- ZnSiSe3 (#8), at a pressure of 2 GPa: rVV10 (remark: doubtful) electron effective mass 0.92 electron masses
- Cd2AlNbS6 (#146), (11-20) biaxial strain, ε = +0.75%: GGA-PBE electron effective mass 0.33 electron masses
- In3Al3P4As2 (#8): GGA-PBEsol electron effective mass 0.09 electron masses
- LaLuAl2O6 (#146): GGA-PBE (remark: doubtful) electron effective mass 5.86 electron masses
- WSe3 (tungsten triselenide) (#130): GGA-PBEsol electron effective mass 0.32 electron masses
- BiGaO3 (#140), cell parameters taken from BiAlO3: GGA-PBE electron effective mass 0.24 electron masses
- NbS2Cl2 (#12), -2.4% strain applied along the [100] axis: LDA (remark: doubtful) electron effective mass 0.68 electron masses
- ScGeBi3Se7 (#156): rev-vdW-DF2 electron effective mass 0.18 electron masses
- CaZnO2 (#160): r²SCAN electron effective mass 0.29 electron masses
- BaSnTi2O6 (#38): PBE+U electron effective mass 0.96 electron masses
- SrPbTi2O6 (#123), under uniaxial strain of -3% in the [001] direction, other dimensions fixed: WC (remark: doubtful) electron effective mass 0.60 electron masses
- ScIn2AlO6 (#146): BLYP electron effective mass 0.33 electron masses